Q: What does PBE+D4 give for ordered Rb0.5Na0.5LiO (Pmn21, no. 31) (+2.4% strain along [001], no Poisson relaxation)?
A: The hole mass (harmonic mean over directions) is 1.905 m_e.

Q: What does PBE+U+D3 give for CuAsC2O6 (R-3, no. 148)?
A: The hole mass (harmonic mean over directions) is 2.297 m_e.

Q: What does DFT (LDA) give for Al4PAs3 (Pmm2) (+3% biaxial strain in the (001) plane)?
A: The hole mass (harmonic mean over directions) is 0.232 m_e.

Task: estimate the PBE+D3 result for Al2B2N3As (Pmm2, no. 25) (remark: doubtful).
Answer: hole mass (harmonic mean over directions) 1.410 m_e

Q: What does DFT-r2SCAN give for Ba3SrTa2O9 (P-3m1) (remark: doubtful)?
A: The hole mass (harmonic mean over directions) is 1.658 m_e.

Q: What does DFT-PBEsol give for ordered Mg0.5Cd0.25Hg0.25Te (Cm, no. 8)?
A: The hole mass (harmonic mean over directions) is 0.242 m_e.

Task: estimate the DFT-r2SCAN result for ordered Tl3Si0.5Ge0.5F7 (Cmmm, no. 65) (ε_biax = +2.4% in the (100) plane) (remark: doubtful).
Answer: hole mass (harmonic mean over directions) 1.151 m_e

Task: estimate the DFT-r2SCAN result for PbZrO3 (Amm2, no. 38) (uniaxial strain ∥ [010]: -2%).
Answer: hole mass (harmonic mean over directions) 0.619 m_e, energy relative to the unstrained cell 3.621 meV/atom and uniaxial stress, positive in tension -3.793 GPa

Task: estimate the DFT-PBEsol result for cubic perovskite CsCdF3 (under biaxial strain of -2.4% in the (001) plane, other dimensions fixed) (remark: doubtful).
Answer: hole mass (harmonic mean over directions) 0.895 m_e

Q: What does DFT-PBEsol give for Cd3ZnSe4 (P3m1) (+4.5% uniaxial strain along [11-20], other dimensions held)?
A: The hole mass (harmonic mean over directions) is 0.153 m_e and the uniaxial stress, positive in tension is 3.160 GPa.

Task: estimate the DFT-PBE result for PbTiO3 (Amm2, no. 38) (using the PbZrO3 cell parameters).
Answer: hole mass (harmonic mean over directions) 0.716 m_e

Q: What does DFT-PBE give for ZnTiWO6 (Cm, no. 8) (uniaxial strain ∥ [100]: -1%) (remark: doubtful)?
A: The hole mass (harmonic mean over directions) is 1.900 m_e.

Task: estimate the PW91 result for SrLa2SnO6 (R32) (remark: doubtful).
Answer: hole mass (harmonic mean over directions) 2.926 m_e

Q: What does PBE+D4 give for ordered Mg0.375Cd0.125Zn0.5O (Pm, no. 6)?
A: The hole mass (harmonic mean over directions) is 0.675 m_e.

Q: What does TASK give for RbMnSb (P4/nmm, no. 129) (ε_biax = +3% in the (001) plane) (remark: doubtful)?
A: The hole mass (harmonic mean over directions) is 0.731 m_e.

Task: estimate the DFT-PBEsol result for LaLuO3 (R-3c, no. 167) (at 12 GPa).
Answer: hole mass (harmonic mean over directions) 0.934 m_e

Q: What does DFT-PBEsol give for RbGaO2 (Fd-3m, no. 227) (ε_biax = -1% in the (001) plane) (remark: doubtful)?
A: The hole mass (harmonic mean over directions) is 1.973 m_e and the mean in-plane stress, positive in tension is -0.236 GPa.

Task: estimate the GLLB-SC result for Li8PbO6 (R-3, no. 148) ([1-100]–[0001] shear strain: +4.5%) (remark: doubtful).
Answer: hole mass (harmonic mean over directions) 2.090 m_e

Task: estimate the DFT-PBEsol result for Ge5SiN8 (R-3m) (-3.6% uniaxial strain along [1-100], other dimensions held) (remark: doubtful).
Answer: hole mass (harmonic mean over directions) 0.998 m_e

Q: What does DFT-r2SCAN give for GeCS4 (I-4, no. 82)?
A: The hole mass (harmonic mean over directions) is 0.525 m_e.

Task: estimate the DFT-PBEsol result for CdB2ZrO6 (R-3, no. 148) (ε_biax = +2% in the (0001) plane).
Answer: hole mass (harmonic mean over directions) 1.181 m_e, energy relative to the unstrained cell 6.910 meV/atom and mean in-plane stress, positive in tension 5.156 GPa

Q: What does DFT-PBEsol give for beta-Si3N4 (P63/m)?
A: The hole mass (harmonic mean over directions) is 1.000 m_e.

Q: What does DFT-PBEsol give for zinc-blende CdS (F-43m, no. 216)?
A: The hole mass (harmonic mean over directions) is 0.264 m_e.
Experimentally, CdS (wurtzite, P63mc) has a hole mass of 0.8 m_e.

Q: What does PBEsol+D3 give for Ga3AlO6 (Cm) (-0.8% uniaxial strain along [010])?
A: The hole mass (harmonic mean over directions) is 3.323 m_e.

Task: estimate the DFT-PBEsol result for Al2Zr2O7 (C2/m, no. 12) (at 4 GPa).
Answer: hole mass (harmonic mean over directions) 1.591 m_e

Task: estimate the DFT-PBEsol result for KLaHfTiO6 (Pmm2, no. 25) (under biaxial strain of +2.4% in the (100) plane, other dimensions fixed) (remark: doubtful).
Answer: hole mass (harmonic mean over directions) 1.855 m_e and energy relative to the unstrained cell 14.12 meV/atom

Task: estimate the DFT-PBE result for ordered Ta1.5Nb0.5O5 (Pmm2, no. 25) (uniaxial strain ∥ [001]: +3%).
Answer: hole mass (harmonic mean over directions) 1.942 m_e, energy relative to the unstrained cell 8.874 meV/atom and uniaxial stress, positive in tension 7.166 GPa

Q: What does DFT-PBE give for a freestanding sheet of InS (uniaxial ΔL/L_0 = -1.6% along the in-plane direction orthogonal to a shortest lattice vector) (remark: doubtful)?
A: The hole mass (harmonic mean over directions) is 4.105 m_e.

Task: estimate the DFT (LDA) result for Sc3InGa2N6 (C2, no. 5) (using the Sc3InAl2N6 cell parameters).
Answer: hole mass (harmonic mean over directions) 0.572 m_e

Q: What does DFT-PBE give for SiO2 (Pna21, no. 33) (remark: doubtful)?
A: The hole mass (harmonic mean over directions) is 2.324 m_e.

Q: What does PBE+D3(BJ) give for chalcopyrite CuAlS2 (+4.5% strain along [100], no Poisson relaxation)?
A: The hole mass (harmonic mean over directions) is 0.740 m_e.
Experimentally, unstrained CuAlS2 (I-42d) has a hole mass of 1.1 m_e (single crystal, heavy holes, topmost valence band V1, from exciton translation mass 1.0-1.3, exciton reflectivity analysis).

Q: What does LAK give for PbSiCl6 (C2, no. 5) (uniaxial strain ∥ [100]: +2.4%)?
A: The hole mass (harmonic mean over directions) is 2.286 m_e.